Computed values

crystal, case, theory, remark, result
"aqueous Si(GeH₃)₃-OH + HF₂⁻ reaction (Si–O cleavage, SiGe cluster model)", "3 additional explicit water molecules, 1 M etchant, associative mechanism", ωB97M-V/SMD//B3LYP-D4, this method missed its lab check, "Gibbs energy of the reactant complex relative to the separated reactants (25 °C) 19.8 kJ/mol; Gibbs energy of the first transition state relative to the separated reactants (Si-F forms and 2 H transfers, 25 °C) 49.4 kJ/mol; Gibbs energy of the intermediate relative to the separated reactants (adduct, 25 °C) 37.8 kJ/mol; Gibbs energy of the product complex relative to the separated reactants (25 °C) 0.2 kJ/mol"
"monoclinic HfO₂(001) after fluorination, with 7.6 bridging F per nm²", "recoil ejection of HfF2 from the surface, outward normal recoil on the HfF₂ moiety as a whole, bridging ligands shared with neighbours included, surface coordination 4 Hf-O/2 F-Hf, Hf 1.13 Å down from the highest atom, 1.06 nm² surface cell, 0 K", r²SCAN+rVV10 on r²SCAN geometries, not checked against measurements, frozen-atom removal energy (to take neutral HfF2 far away with every atom frozen) 18.12 eV
"In-Ga-Zn oxide (amorphous, 10:1:1 metal atomic ratio)", "Zn atom (neighbours O at 1.93, 1.97, 2.01 and 2.02 Å; nearest metal In at 3.07 Å; 2.23 Å from the defect) at an O vacancy (charge +2; the missing O was bonded to 2 In and 1 Zn; nearest metals Zn at 2.2 Å, In at 2.3 Å, In at 2.9 Å, Ga at 3.0 Å and In at 3.6 Å)", HSE06 ΔSCF on r²SCAN geometries, "not checked against measurements; a learned potential made the glass; without the cell's charged background, about 0.2 eV higher per unit of positive charge", core-level Zn 2p binding-energy shift (relative to its element's mean in the defect-free film) 0.03 eV
interstitial O near the interface of amorphous HfO2 on amorphous Al2O3, "5.5 Å into the amorphous Al2O3 from interface 1, bonded to 1 Al + 1 O at charge +1, bonded to 3 Al at charge -2", HSE06, one site in one model; a metastable level; not converged with the cell's size; this method missed its lab check, transition level above valence band of amorphous HfO2 (-1/-2) 1.67 eV; transition level below conduction band of amorphous HfO2 (-1/-2) 3.88 eV; transition level above valence band of amorphous Al2O3 (-1/-2) 1.61 eV; transition level below conduction band of amorphous Al2O3 (-1/-2) 3.82 eV
amorphous GaZnO_x (Ga/Zn = 2/1), "Ga atom (bonded to 4 O; 3.82 Å from the defect) at interstitial H (charge -1; as a hydroxyl; nearest metals Ga at 2.5 Å, Ga at 2.5 Å, Ga at 2.6 Å, Ga at 3.0 Å and Ga at 3.1 Å)", LAK on r²SCAN geometries, such values missed their lab check; a learned potential made the glass; metals trap two of the electrons; includes a lasting rearrangement of the glass, quadrupole coupling C_Q of ⁷¹Ga 19.5 MHz
one Cu atom replacing one Al atom 2.9 Å under the Al-terminated (100) face of NiAl, -, rev-vdW-DF2, this method missed its lab check on pure metals, "segregation energy (from the like site 5.7 Å deep, negative if this site is favored) -0.21 eV"
a-InGaZnO₄ with 6.9 surface OH sites per nm², "band of the Ti-O stretch of OH bonded to Ga and Ti (mixed with the Ga-O stretch of O bonded to Ga and Ti; one mode per cell) at the reacting site after the step O-H* + TiCl4 → O-TiCl3* + HCl, supercell cross-section 1.2 nm²", rev-vdW-DF2, "not checked against measurements; one small patch, and a learned potential made the glass; the product may have lower forms", "infrared intensity (per cell, field normal to the surface) 40 km/mol"
amorphous Ga-Zn oxide (Ga:Zn = 1:2), "O atom (of a hydroxyl; neighbours Ga at 1.94 Å (which has 3 O), Zn at 2.10 Å (4 O), Zn at 2.12 Å (4 O); H at 0.981 Å; 0.98 Å from the defect) at interstitial H (charge -1; as a hydroxyl; nearest metals Zn at 2.4 Å, Zn at 2.5 Å, Ga at 2.6 Å, Zn at 2.7 Å and Ga at 3.2 Å)", HSE06 ΔSCF on r²SCAN geometries, "a learned potential made the glass; the structure isn't a minimum in HSE06; metals trap two of the electrons, and in HSE06 such forms are almost never as stable as charge +1; includes a lasting rearrangement of the glass; without the cell's charged background, about 0.2 eV higher per unit of positive charge", core-level O 1s binding-energy shift (relative to its element's mean in the defect-free film) 1.36 eV